## ligand redistribution GaH2(C2H5)(g) + AlH3(g) → GaH3(g) + AlH2(C2H5)(g)
ωB97M-V//ωB97X-D3(BJ) results
remark: not checked against measurements
Δ_rH(298 K): -8.7 kJ/mol
reaction Gibbs free energy (T = 100 °C, p = 1 bar): -9.5 kJ/mol
reaction Gibbs free energy (T = 200 °C, p = 1 bar): -9.7 kJ/mol
reaction Gibbs free energy (T = 300 °C, p = 1 bar): -9.9 kJ/mol
reaction Gibbs free energy (T = 400 °C, p = 1 bar): -10.0 kJ/mol

## ligand redistribution HfF4(g) + BBr3(g) → HfBrF3(g) + BBr2F(g)
PBE0-D3(BJ)//ωB97X-D3(BJ) results
remark: not checked against measurements
Δ_rH(298 K): -45.0 kJ/mol

## gas-phase ligand exchange Cu(acac)2 + SiH(CH3)3 → CuH(acac) + Si(CH3)3(OC(CH3)(CHC(CH3)(O))), acac: acetylacetonate
ωB97M-V//ωB97X-D3(BJ) results
remark: not checked against measurements
Δ_rH(298 K): 91.6 kJ/mol
reaction Gibbs free energy (T = 100 °C, p = 1 bar): 77.3 kJ/mol
reaction Gibbs free energy (T = 200 °C, p = 1 bar): 73.6 kJ/mol
reaction Gibbs free energy (T = 300 °C, p = 1 bar): 69.9 kJ/mol
reaction Gibbs free energy (T = 400 °C, p = 1 bar): 66.2 kJ/mol

## protolytic elimination of HCl from ScCl2F + HF to form ScClF2 in the gas phase
ωB97M-V//ωB97X-D3(BJ) results
remark: this method missed its lab check on transition metals' reaction enthalpies
Δ_rH(298 K): -20.2 kJ/mol
reaction Gibbs free energy (T = 100 °C, p = 1 bar): -21.4 kJ/mol
reaction Gibbs free energy (T = 200 °C, p = 1 bar): -21.9 kJ/mol
reaction Gibbs free energy (T = 300 °C, p = 1 bar): -22.3 kJ/mol
reaction Gibbs free energy (T = 400 °C, p = 1 bar): -22.7 kJ/mol

## the gas-phase reaction MoCp2 + Si(OH)(CH3)(OSiH3)2 → MoH(OSi(CH3)(OSiH3)2)Cp2, second reactant: a molecular model of a silanol beside a methyl; surface modeled: a low-k organosilicate
PW6B95-D3(BJ)//ωB97X-D3(BJ) results
remark: not checked against measurements
Δ_rH(298 K): -129.9 kJ/mol

## gas-phase abstraction Ti(N(CH3)2)2Cl2 + NH2 → Ti(CH3NCH2)(N(CH3)2)Cl2 + NH3
PBE0-D3(BJ)//ωB97X-D3(BJ) results
remark: the same calculation in ωB97M-V missed its lab check on transition metals' reaction enthalpies
Δ_rH(298 K): -110.5 kJ/mol

## the gas-phase oxidative addition IrCl(CO)2 + CH4 → IrH(CH3)Cl(CO)2
CCSD(T)//ωB97X-D3(BJ) results
remark: the same calculation in ωB97M-V missed its lab check on transition metals' reaction enthalpies
Δ_rH(298 K): -1.0 kJ/mol

## TaF5 + GeH3 → TaF4 + GeH3F (abstraction, gas phase)
CCSD(T)//ωB97X-D3(BJ) results
remark: the same calculation in ωB97M-V missed its lab check on transition metals' reaction enthalpies; strong spin-orbit coupling is left out
Δ_rH(298 K): 50.9 kJ/mol

## ligand redistribution WO(C2H5)F3(g) + Zn(C2H5)2(g) → WO(C2H5)2F2(g) + Zn(C2H5)F(g)
ωB97M-V//ωB97X-D3(BJ) results
remark: not checked against measurements
Δ_rH(298 K): 22.3 kJ/mol
reaction Gibbs free energy (T = 100 °C, p = 1 bar): 28.4 kJ/mol
reaction Gibbs free energy (T = 200 °C, p = 1 bar): 29.8 kJ/mol
reaction Gibbs free energy (T = 300 °C, p = 1 bar): 31.1 kJ/mol
reaction Gibbs free energy (T = 400 °C, p = 1 bar): 32.4 kJ/mol

## ligand redistribution SiHCl2CH3(g) + Al(CH3)3(g) → SiHCl(CH3)2(g) + Al(CH3)2Cl(g)
PBE0-D3(BJ)//ωB97X-D3(BJ) results
remark: not checked against measurements
Δ_rH(298 K): -80.0 kJ/mol

## gas-phase oxidative addition of SiHCl3 to PtCl2(CO)2 to form PtH(SiCl3)Cl2(CO)2
ωB97M-V//ωB97X-D3(BJ) results
remark: this method missed its lab check on transition metals' reaction enthalpies
Δ_rH(298 K): 27.4 kJ/mol
reaction Gibbs free energy (T = 100 °C, p = 1 bar): 89.7 kJ/mol
reaction Gibbs free energy (T = 200 °C, p = 1 bar): 107.5 kJ/mol
reaction Gibbs free energy (T = 300 °C, p = 1 bar): 125.1 kJ/mol
reaction Gibbs free energy (T = 400 °C, p = 1 bar): 142.8 kJ/mol

## protolytic elimination of HF from SiF2(NH2)2 + NH3 to form SiF(NH2)3 in the gas phase
CCSD(T)//ωB97X-D3(BJ) results
Δ_rH(298 K): 90.8 kJ/mol

## gas-phase abstraction Cu(P(CH3)3)(acac) + O → Cu(CH3C(O)CHC(CH2)O)(P(CH3)3) + OH, acac: acetylacetonate
PW6B95-D3(BJ)//ωB97X-D3(BJ) results
remark: the same calculation in ωB97M-V missed its lab check on transition metals' reaction enthalpies
Δ_rH(298 K): -37.7 kJ/mol

## gas-phase protolysis Sc(Me-amd)3 + N2H4 → Sc(Me-amd)2(NH2NH) + HMe-amd, HMe-amd: N,N'-dimethylacetamidine, Me-amd: N,N'-dimethylacetamidinate
PW6B95-D3(BJ)//ωB97X-D3(BJ) results
remark: the same calculation in ωB97M-V missed its lab check on transition metals' reaction enthalpies
Δ_rH(298 K): 51.9 kJ/mol

## gas-phase oxidative addition Ir(hfac)(CO)2 + SiH2Cl2 → Ir(SiH2Cl)(hfac)Cl(CO)2, hfac = 1,1,1,5,5,5-hexafluoropentane-2,4-dionate, hfac: hexafluoroacetylacetonate
PBE0-D3(BJ)//ωB97X-D3(BJ) results
remark: the same calculation in ωB97M-V missed its lab check on transition metals' reaction enthalpies
Δ_rH(298 K): -3.1 kJ/mol

## protolytic elimination of HCl from MoCl5 + PH3 to form Mo(PH2)Cl4 in the gas phase
r²SCAN-D4//ωB97X-D3(BJ) results
remark: the same calculation in ωB97M-V missed its lab check on transition metals' reaction enthalpies
Δ_rH(298 K): 20.0 kJ/mol

## gas-phase silylation WH2Cp2 + Si2Cl6 → WH(SiCl3)Cp2 + SiHCl3
r²SCAN-D4//ωB97X-D3(BJ) results
remark: not checked against measurements
Δ_rH(298 K): -69.9 kJ/mol

## gas-phase protolysis Cu(iPr-amd) + (CH3)3CNH2 → Cu((CH3)3CNH) + HiPr-amd, HiPr-amd: N,N'-diisopropylacetamidine, iPr-amd: N,N'-diisopropylacetamidinate
PBE0-D3(BJ)//ωB97X-D3(BJ) results
remark: the same calculation in ωB97M-V missed its lab check on transition metals' reaction enthalpies
Δ_rH(298 K): 65.0 kJ/mol

## protolytic elimination of HBr from TaBr4F + HF to form TaBr3F2 in the gas phase
CCSD(T)//ωB97X-D3(BJ) results
remark: the same calculation in ωB97M-V missed its lab check on transition metals' reaction enthalpies
Δ_rH(298 K): -34.1 kJ/mol

## ligand redistribution IrCl(CO)3(g) + Si2H6(g) → IrH(CO)3(g) + SiH3SiH2Cl(g)
PW6B95-D3(BJ)//ωB97X-D3(BJ) results
remark: not checked against measurements
Δ_rH(298 K): -15.4 kJ/mol

## gas-phase protonolysis Al(CH3CH(CH3)O)(CH3)2 + N2H4 → Al(CH3CH(CH3)O)(NH2NH)(CH3) + CH4
ωB97M-V//ωB97X-D3(BJ) results
Δ_rH(298 K): -93.8 kJ/mol
reaction Gibbs free energy (T = 100 °C, p = 1 bar): -75.6 kJ/mol
reaction Gibbs free energy (T = 200 °C, p = 1 bar): -71.1 kJ/mol
reaction Gibbs free energy (T = 300 °C, p = 1 bar): -66.6 kJ/mol
reaction Gibbs free energy (T = 400 °C, p = 1 bar): -62.2 kJ/mol

## protolytic elimination of HF from WO(OH)F3 + H2O to form WO(OH)2F2 in the gas phase
ωB97M-V//ωB97X-D3(BJ) results
remark: this method missed its lab check on transition metals' reaction enthalpies
Δ_rH(298 K): 26.8 kJ/mol
reaction Gibbs free energy (T = 100 °C, p = 1 bar): 31.2 kJ/mol
reaction Gibbs free energy (T = 200 °C, p = 1 bar): 32.2 kJ/mol
reaction Gibbs free energy (T = 300 °C, p = 1 bar): 33.1 kJ/mol
reaction Gibbs free energy (T = 400 °C, p = 1 bar): 33.8 kJ/mol

## ligand redistribution Ta(CH3)4Cl(g) + Al(CH3)3(g) → Ta(CH3)5(g) + Al(CH3)2Cl(g)
r²SCAN-D4//ωB97X-D3(BJ) results
remark: not checked against measurements
Δ_rH(298 K): 14.8 kJ/mol

## ligand redistribution IrCl(CO)3(g) + AlI3(g) → IrI(CO)3(g) + AlClI2(g)
PW6B95-D3(BJ)//ωB97X-D3(BJ) results
remark: not checked against measurements
Δ_rH(298 K): -44.4 kJ/mol

## gas-phase reaction between W(CH3)6 and atomic Cl yielding W(CH2)(CH3)5 and HCl by abstraction
PW6B95-D3(BJ)//ωB97X-D3(BJ) results
remark: the same calculation in ωB97M-V missed its lab check on transition metals' reaction enthalpies; a species has a lower, rearranged form
Δ_rH(298 K): -28.2 kJ/mol

## the gas-phase protolysis ScCp2Cl + N2H4 → Sc(NH2NH)CpCl + CpH
ωB97M-V//ωB97X-D3(BJ) results
remark: this method missed its lab check on transition metals' reaction enthalpies
Δ_rH(298 K): 52.6 kJ/mol
reaction Gibbs free energy (T = 100 °C, p = 1 bar): 46.7 kJ/mol
reaction Gibbs free energy (T = 200 °C, p = 1 bar): 45.1 kJ/mol
reaction Gibbs free energy (T = 300 °C, p = 1 bar): 43.6 kJ/mol
reaction Gibbs free energy (T = 400 °C, p = 1 bar): 42.0 kJ/mol

## protolytic ligand substitution of NbF5(g) with CH3C(O)OH(g) that produces Nb(CH3C(O)O)F4(g) and releases HF(g)
CCSD(T)//ωB97X-D3(BJ) results
remark: the same calculation in ωB97M-V missed its lab check on transition metals' reaction enthalpies
Δ_rH(298 K): -18.7 kJ/mol

## gas-phase oxidative addition NbCp(CO)3 + CH3OH → NbH(CH3O)Cp(CO)3
ωB97M-V//ωB97X-D3(BJ) results
remark: this method missed its lab check on transition metals' reaction enthalpies
Δ_rH(298 K): -96.3 kJ/mol
reaction Gibbs free energy (T = 100 °C, p = 1 bar): -35.4 kJ/mol
reaction Gibbs free energy (T = 200 °C, p = 1 bar): -18.6 kJ/mol
reaction Gibbs free energy (T = 300 °C, p = 1 bar): -1.9 kJ/mol
reaction Gibbs free energy (T = 400 °C, p = 1 bar): 14.6 kJ/mol

## gas-phase abstraction SiH(N(CH3)2)3 + F → Si(N(CH3)2)3 + HF
PBE0-D3(BJ)//ωB97X-D3(BJ) results
Δ_rH(298 K): -174.2 kJ/mol

## gas-phase oxidative addition of PH3 to Ru(CO)3 to form RuH(PH2)(CO)3
CCSD(T)//ωB97X-D3(BJ) results
remark: the same calculation in ωB97M-V missed its lab check on transition metals' reaction enthalpies
Δ_rH(298 K): -166.6 kJ/mol

## ligand redistribution TaHF4(g) + SiH4(g) → TaH2F3(g) + SiH3F(g)
CCSD(T)//ωB97X-D3(BJ) results
remark: not checked against measurements
Δ_rH(298 K): 62.6 kJ/mol

## ligand redistribution SiH2Br2(g) + AlH3(g) → SiH3Br(g) + AlH2Br(g)
PW6B95-D3(BJ)//ωB97X-D3(BJ) results
remark: not checked against measurements
Δ_rH(298 K): -74.7 kJ/mol